Simulation summary

When rhombohedral AgCN (silver cyanide) in R3m is calculated with r2SCAN and r2SCAN+rVV10 (remark: signs depend on the cell's orientation), the Pockels coefficient (r22) is -1.29 pm/V, the Pockels coefficient (r51) is 1.04 pm/V, the Pockels coefficient (r33) is 0.25 pm/V and the Pockels coefficient (r13) is -0.20 pm/V.
When hexagonal V3Ca2O8 in P63 is calculated with r2SCAN+U (remark: without LO-TO splitting), the top optical phonon is 763 cm-1.
When BSF in P21/m (at 300 K) is calculated with r2SCAN+rVV10, the frequency below which heat is carried in 100 nm grains (50%) is 156 cm-1 and the frequency below which heat is carried in 100 nm grains (90%) is 379 cm-1.
When trigonal ZrGe2O6 in P-31m (temperature: 300 K) is calculated with r²SCAN, the frequency below which heat is carried (50%) is 100 cm-1 and the frequency below which heat is carried (90%) is 275 cm-1.
We ran GGA-PBEsol on L21 SnMnRh2 and found that its phonon-limited resistivity at 300 K is 14.0 μΩ cm.
When Zn2TiON2 in Cmc21 is calculated with r²SCAN (remark: signs depend on the cell's orientation), the second-harmonic coefficient (d33) is 19.4 pm/V, the second-harmonic coefficient (d31) is -10.3 pm/V and the second-harmonic coefficient (d32) is -2.22 pm/V.
When BaCu3O4 in Cmmm is calculated with r²SCAN, the highest mode slope is 4.5 cm-1/GPa, the highest mode Gruneisen parameter is 0.49, the least Gruneisen parameter of modes from 50 cm-1 is -0.3 and the bulk modulus is 64 GPa.
When trigonal Ba3P2Se8 in P-3m1 is calculated with HSE, the electronic permittivity is 5.67, the refractive index is 2.38, the birefringence is 0.014, the reflectance below the gap is 0.167 and the electronic polarisability is 54.7 Å³ per formula unit.